Computed values

With LDA, we obtain for CrRh₃ (Pm3̄m, cubic) a net moment of 0.29 μB per atom.

Calculations on MoPt₂Se₆ (C2/m, monoclinic) with HSE06 yield a net moment of 0.23 μB per atom.

Calculations on InNiF₃ (Pm3̄m, cubic) with mBJ yield a net moment of 0.00 μB per atom.

With PBEsol, we obtain for FePtCuNi₂ (Pm, monoclinic) (ordering with Pm symmetry, 47% of pairs unlike) a net moment of 0.77 μB per atom.

With PBEsol, we obtain for GdZn2SiGe (P4/mmm) a net moment of 1.39 μB per atom.

Calculations on LaCoNb₂O₇Br (P4/mmm, tetragonal) ((001) in-plane biaxial strain of +1.5%, no out-of-plane cell relaxation) with HSEsol yield a net moment of 0.25 μB per atom.

With r2SCAN, we obtain for IrCo₄Ni₂ (R3m, rhombohedral) a net moment of 1.32 μB per atom.

Calculations on Co₅Ge (P3̄m1, trigonal) (at p = 5 GPa) with PBEsol yield a net moment of 1.11 μB per atom.

With PBEsol+U+SOC, we obtain for americium(II) iodide (AmI₂) (P2₁/c, monoclinic) a net moment of 2.25 μB per atom.

With HSE06, we obtain for Fe₇Al (I4/mmm, tetragonal) (under biaxial strain of +2.4% in the (001) plane) a net moment of 2.35 μB per atom.

With HLE17, we obtain for Ti₂Cu₃ (P4/nmm, tetragonal) (under biaxial strain of +3.6% in the (001) plane) a net moment of 0.18 μB per atom.

Calculations on UFeS₃ (Cmcm, orthorhombic) (+1.6% [001] uniaxial strain) with PBEsol+SOC yield a net moment of 0.35 μB per atom.

With HSE06, we obtain for Fe₂TlSe₂ (I4/mmm, tetragonal) a net moment of 1.38 μB per atom.

With mBJ, we obtain for C10H22MnN4O16P4 (P-1) a net moment of 0.09 μB per atom.

With PBEsol, we obtain for NdCuPb (P6₃/mmc, hexagonal) (remark: not the ground state) a net moment of 1.13 μB per atom.

With PBEsol, we obtain for CaFe₇O₁₂ (Im3̄, cubic) (remark: not the ground state) a net moment of 0.70 μB per atom.

Calculations on CrGe2F6 (P-1) with rev-vdW-DF2 yield a net moment of 0.44 μB per atom.

With PBEsol, we obtain for Sc2CoAl (P4/mmm) a net moment of 0.13 μB per atom.

With HSE06, we obtain for Co₅AlSi₄ (P4/mmm, tetragonal) a net moment of 0.42 μB per atom.

With PBEsol, we obtain for MnPd₁₁ (Immm, orthorhombic) (under biaxial strain of -0.8% in the (001) plane) (remark: not the ground state) a net moment of 0.41 μB per atom.

Calculations on VSnPtS6 (P3m1) with TASK yield a net moment of 0.11 μB per atom.

With MGGAC, we obtain for CrCoPt₂ (P4/mmm, tetragonal) a net moment of 1.30 μB per atom.

With SOGGA11, we obtain for Co₂NiCu₃Sn₂ (Pm, monoclinic) (-0.5% [001] uniaxial strain) a net moment of 0.18 μB per atom.

Calculations on Ru3CoCu6Al2 (Cm) (+4.5% uniaxial strain along [010]) with PBEsol yield a net moment of 0.16 μB per atom.

With r2SCAN, we obtain for Fe₇Ga₃ (C2/m, monoclinic) a net moment of 1.74 μB per atom.

With LDA+U, we obtain for GdSc₂ZnN (P4/mmm, tetragonal) a net moment of 1.49 μB per atom.

With r2SCAN, we obtain for RuPt₄Ni₃ (I4/mmm, tetragonal) a net moment of 0.64 μB per atom.

With LDA, we obtain for InCrFCl₂ (P4/mmm, tetragonal) (120° spin spiral) a net moment of 0.00 μB per atom.

With PBEsol+SOC, we obtain for Mn₂GeBr₆ (P3̄1m, trigonal) a net moment of 1.11 μB per atom.

With HSE06+D3(BJ), we obtain for V₃Te₄Se₂ (P3m1, trigonal) a net moment of 0.34 μB per atom.

With HSE06, we obtain for RuTi₂O₆ (P312, trigonal) (under biaxial strain of -1.5% in the (0001) plane) a net moment of 0.22 μB per atom.

Calculations on Co₃PdNi₄ (Cm, monoclinic) with HSE06 yield a net moment of 1.22 μB per atom.